{"compound": "gaseous ReCl3⁺", "system": "quartet, cation of: rhenium trichloride", "method": "ωB97X-D3(BJ)", "distance between the central Re atom and a coordinating Cl atom [Å]": 2.154, "Cl-Re-Cl bond angle [degrees]": 120}
{"compound": "gaseous ReCl2⁻", "system": "quintet, anion of: rhenium dichloride", "method": "ωB97X-D3(BJ)", "distance between the central Re atom and a coordinating Cl atom [Å]": 2.327, "Cl-Re-Cl bond angle [degrees]": 180}
{"compound": "gaseous ReCl4", "method": "PBE0-D3(BJ)", "remark": "a ground state's spin is unsure", "coordination bond length Re-Cl, central atom to ligand [Å]": 2.228, "IAO atomic charge at the Re center [e]": 1.15, "Bader partial charge on the Re centre [e]": 1.74}